Computed values

We ran DFT-r2SCAN on CuAuGe (space group P4/nmm) and found that its reflectance (450 nm) is 73 %, its reflectance (550 nm) is 74 %, its reflectance (633 nm) is 69 % and its reflectance (650 nm) is 68 %. When AlCl3·6H2O (space group R-3c) is calculated with r2SCAN+rVV10, the mean Bader charge (Al) is 2.62 e, the mean Bader charge (O) is -1.35 e, the mean Bader charge (H) is 0.64 e and the mean Bader charge (Cl) is -0.73 e. We ran DFT-r2SCAN on AgGaCr2O8·2H2O (space group P-1) and found that its energy above hull is 0.0 meV/atom, its cohesive energy is 4.26 eV/atom and its density is 3.93 g/cm³. When Zr2TiGa (space group P4/mmm) is calculated with DFT-r2SCAN, the unscreened plasma energy of free electrons is 2.41 eV, the least unscreened plasma energy over polarisations is 2.32 eV, the lowest plasmon is 16.05 eV, the sunlight absorbed by an opaque piece is 43 %, the daylight through a 10 nm film is 20 % and the width of hyperbolic range is 0.00 eV. We ran DFT-r2SCAN on Ca3Ru2Ge4 (space group C2/m) and found that its states at the Fermi level is 0.43 per eV per atom. We ran r2SCAN+rVV10 on Cs2La10Co2I17 (space group C2/m) and found that its mean Bader basin volume (Cs) is 45.3 Å³, its mean Bader basin volume (La) is 25.0 Å³, its mean Bader basin volume (Co) is 29.4 Å³ and its mean Bader basin volume (I) is 51.3 Å³. We ran r2SCAN+rVV10 on C13H20BrNO4 (space group P-1) and found that its mean Bader basin volume (C) is 8.0 Å³, its mean Bader basin volume (H) is 6.3 Å³, its mean Bader basin volume (O) is 15.4 Å³, its mean Bader basin volume (N) is 10.4 Å³ and its mean Bader basin volume (Br) is 36.2 Å³. We ran r2SCAN shifted to the HSE06 gap on Cs2SeOF4 (space group Cmcm) and found that its onset of direct absorption at 1 per μm is 6.79 eV, its calculated onset above band gap is 0.06 eV, its onset of direct absorption at 10 per μm is 6.84 eV, its direct absorption at 589 nm is 0.00 per μm and its efficiency of an ideal solar cell 0.5 μm thick by direct absorption is 0.0 %.